DFT results

With LDA, we obtain for Mg2RhIrIn2 (P42/nnm) a bulk modulus of 113 GPa. Calculations on triclinic In₆Se₂S₅ (#2) with r2SCAN yield an energy of formation of -0.62 eV per atom. With DD-RSH-CAM with spin-orbit coupling, we obtain for SeO2 (P42/mbc) a calculated excess of the least direct gap over the band gap by DD-RSH-CAM of 0.25 eV. With r2SCAN, we obtain for hexagonal AgCu₃Li₃ (#187) a shear modulus of 28 GPa and a Young's modulus of 73 GPa.